Q: What does PET-OMat-S (machine-learned potential) give for CoRuNi4Zn2C2 [I4/mmm]?
A: The second-order elastic constant C44 is 77.01 GPa, the Poisson's ratio (Voigt–Reuss–Hill average) is 0.309, the isotropic aggregate VP is 6.242 km s⁻¹, the aggregate shear-wave velocity VS is 3.283 km s⁻¹ and the elastic Debye temperature θD is 491.1 K.

Task: estimate the r2SCAN+SOC result for C4H7I2NTe2 [Cc] ([001] axis strained uniaxially by +3.6%).
Answer: computed bandgap 2.1 eV